Simulation summary

Compound, Functional, Remark, Static dielectric constant
melt-quenched amorphous As10Sb21Se69, r2SCAN, -, 13.905
melt-quenched amorphous As8Se8Te84, r2SCAN, -, 30.961
melt-quenched amorphous Bi0.25Ga0.15Al0.11Te0.49O1.745, r2SCAN, a learned potential made the glass, 18.932
amorphous As8Sb8Te84, r2SCAN, -, 31.945
melt-quenched amorphous In14Sb10Se76, r2SCAN, -, 14.698